Crystal  Space group  Method  Remark  Mixing enthalpy (reference states: Au and Pd, both in space group Im-3m) [meV atom⁻¹]
intermetallic PdAu3  No. 225  MS2  doubtful: it includes the strain energy of another functional's geometry  -68.53